Crystal; Symmetry; Method; Optical reflectivity R at 450 nm [%]; Optical reflectivity R at 550 nm [%]; Optical reflectivity R at 633 nm [%]; Optical reflectivity R at 650 nm [%]
Al3SrGe; I4mm, tetragonal; r2SCAN; 55; 60; 56; 56
Ni5PtZn2; Cmmm; r2SCAN; 60; 65; 66; 66
FeCr2B2; Immm, orthorhombic; r2SCAN; 55; 54; 56; 56
dhcp La; P63/mmc; r2SCAN; 71; 75; 73; 73
NbTi2Hf; P4/mmm, tetragonal; r2SCAN; 48; 47; 53; 55
Zn4Pd4Y3; Immm, orthorhombic; r2SCAN; 49; 62; 67; 68
BiSnY2; Cmcm, orthorhombic; r2SCAN+rVV10; 45; 43; 44; 43
Pd5In6; Immm; r2SCAN; 47; 52; 55; 58
Rh6ZrHf; P4/mmm, tetragonal; r2SCAN; 57; 45; 67; 68
Mg5Rh2Ir; I4/mmm; r2SCAN; 55; 64; 64; 63
GeP; R-3m, rhombohedral; r2SCAN+rVV10; 40; 37; 36; 36
Cr2AlSe4; Fd-3m, cubic; r2SCAN; 22; 28; 25; 25
CaBa3B24; P4/mmm, tetragonal; r2SCAN; 31; 32; 31; 31
RhV2Nb; P42/mmc, tetragonal; r2SCAN; 62; 68; 69; 69
τ-boride Ni20Hf3B6; -; r2SCAN; 47; 56; 58; 59
Al3Ag8Sr3; C2/m, monoclinic; r2SCAN; 59; 63; 66; 67
Zn3Au4CuSr2; P-4m2, tetragonal; r2SCAN; 66; 73; 70; 72
RhLa3NTe; P21/m, monoclinic; r2SCAN+rVV10; 38; 34; 33; 32
Zr2AuGa; P4/mmm; r2SCAN; 44; 45; 54; 55
GaNi2Ti2; P4/mbm, tetragonal; r2SCAN; 58; 57; 59; 58
Ga5RuY; P4/mmm, tetragonal; r2SCAN; 52; 49; 53; 54
Ta2Ba3N5F2; I4/mmm, tetragonal; r2SCAN; 25; 26; 22; 22
Y6Bi5Te; C2/m; r2SCAN+rVV10; 40; 41; 40; 40
AuRh5Fe4; P4/mmm, tetragonal; r2SCAN; 60; 60; 59; 59